DFT results

rhombohedral Cs2BaP2O6 (#166) by r2SCAN meta-GGA -> hole mass (in the ab plane) 2.5 m_e, hole mass (along c) 1.6 m_e
hexagonal KYO2 (#194) by r2SCAN shifted to the HSE06 gap -> refractive index at long wavelengths 1.81, electronic permittivity 3.26, refractive index at 589 nm 1.83, birefringence at long wavelengths 0.068, birefringence at 589 nm 0.073, Abbe number 41